Computed values

With HISS, we obtain for a substitutional arsenic impurity adjacent to a substitutional carbon impurity (As_{Si}–C_{Si}) in diamond cubic Si (total magnetic moment 0 μB for q = +1 and 1 μB for q = 0) (remark: the pair isn't bound at some charges; this method missed its lab check) a transition level above valence band (+1/0) of 0.77 eV and a transition level below conduction band (+1/0) of 0.65 eV.
Calculations on Cu on Al's site in In3AlAs4 [P-43m] (an ordered alloy) with HSE (remark: spin-orbit coupling matters here, and is left out; may be too deep; less sure for a partly filled d or f shell; this method missed its lab check) yield a transition level above valence band (0/-1) of 0.26 eV, a transition level below conduction band (0/-1) of 0.77 eV, a transition level above valence band (-1/-2) of 0.64 eV and a transition level below conduction band (-1/-2) of 0.40 eV.
With r2SCAN+rVV10, we obtain for As on S's site in free-standing monolayer 1T-HfS2 (remark: such values missed their lab check) a transition level above valence band (0/-1) of 0.60 eV, a transition level below conduction band (0/-1) of 1.02 eV and a transition level relative to the vacuum level (0/-1) of -6.10 eV.
Calculations on tin substituting for hafnium adjacent to an oxygen monovacancy (Sn_{Hf}–V_{O}) in monoclinic HfO2 (O site in a shell of 3 Hf, mean radius 2.08 Å, charge states 0 and -1 with net moments of 0 μB and 1 μB respectively) with DD-r2SCAN yield a transition level above valence band (0/-1) of 5.17 eV and a transition level below conduction band (0/-1) of 1.41 eV.
Calculations on amorphous SiOₓ (x = 1.5) containing one interstitial In atom (mean over the most stable site of each cell) with DD-PBE0 on r2SCAN geometries (remark: not checked against measurements; the glass is a bond-switching model; a charge between them is left out, as it didn't stay on the guest) yield a transition level above valence band (+3/+1) of 0.59 eV.
Calculations on Au on C's site in 3C-SiC [F-43m] with r2SCAN with HSE06 band edges (remark: spin-orbit coupling matters here, and is left out; less sure for a partly filled d or f shell; an unsure finite-size correction) yield a transition level above valence band (+3/+2) of 1.34 eV and a transition level below conduction band (+3/+2) of 0.88 eV.
With r²SCAN, we obtain for interstitial carbon (C_{i}) in beta-Si3N4 (total magnetic moment 1 μB for q = -1 and 0 μB for q = -2, metastable configuration at q = -1) (remark: this method missed its lab check) a transition level above valence band (-1/-2) of 2.44 eV and a transition level below conduction band (-1/-2) of 2.54 eV.
With DD-RSH-CAM, we obtain for a substitutional aluminum impurity (Al_{C}) in diamond (C) (remark: this method missed its lab check) a transition level above valence band (+1/0) of 0.35 eV, a transition level below conduction band (+1/0) of 5.21 eV, a transition level above valence band (0/-1) of 1.11 eV and a transition level below conduction band (0/-1) of 4.44 eV.
Calculations on vanadium substituting for boron in hexagonal BN with HSE (remark: less sure for a partly filled d or f shell; the host's gap may be too narrow; this method missed its lab check) yield a transition level above valence band (+1/0) of 2.02 eV, a transition level below conduction band (+1/0) of 3.49 eV, a transition level above valence band (0/-1) of 4.59 eV and a transition level below conduction band (0/-1) of 0.92 eV.
Calculations on interstitial Mo inside the layer in free-standing monolayer MoS2 (2H) under 2% biaxial compression with r2SCAN+rVV10+SOC (remark: the same atoms are lower as another defect; such values missed their lab check) yield a transition level above valence band (+1/0) of 0.05 eV, a transition level below conduction band (+1/0) of 1.87 eV, a transition level relative to the vacuum level (+1/0) of -5.98 eV, a transition level above valence band (0/-1) of 1.99 eV, a transition level below conduction band (0/-1) of -0.06 eV and a transition level relative to the vacuum level (0/-1) of -4.04 eV.
Calculations on I on P's site in free-standing monolayer phosphorene with r2SCAN+rVV10+SOC (remark: such values missed their lab check) yield a transition level above valence band (0/-1) of 1.19 eV, a transition level below conduction band (0/-1) of -0.16 eV and a transition level relative to the vacuum level (0/-1) of -4.00 eV.
Calculations on interstitial lithium (Li_{i}) in polar orthorhombic ZrO2 with r2SCAN with HSE06 band edges + a polaron self-interaction correction (remark: the carriers may be the host's own; a lower state may be missing; the host's gap may be too narrow; the carriers probably lie mostly on the host's atoms) yield a transition level above valence band (+1/0) of 4.79 eV and a transition level below conduction band (+1/0) of 0.71 eV.